[PBE+D3(BJ)] Hg₂Mg₂S₃Se (R3m): calculated direct band gap = 0.616 eV
[HSE06@PBE] t-SnBaF₄: calculated direct band gap = 4.501 eV
[HSE06] RbBr, film, in (001) orientation,, ~10 Å thick, outermost Rb replaced by Cs: calculated direct band gap = 5.287 eV
[HSE06@PBE] Al₂Ga₂InAs₅ (Cm): calculated direct band gap = 1.193 eV
[HSE03] 1T-SnSe2 (P-3m1), sheet, 4 layers: calculated direct band gap = 1.339 eV; vs lab value: bulk SnSe2 (CdI2 type (C6), P-3m1): smallest direct gap = 1.62 eV (direct transition, optical absorption)
[HSE06@PBE] corundum-type In2O3 (R-3c), (0001) surface, 9.7 Å film: calculated direct band gap = 2.830 eV; vs lab value: bulk In2O3 (bixbyite, Ia-3): band gap = 2.9 eV
[r²SCAN+D3(BJ)] AlCl3 (C2/m): calculated direct band gap = 5.958 eV
[RPBE] CdHgSTe (P3m1), (11-20) surface, 4.4 Å film: calculated direct band gap = 2.274 eV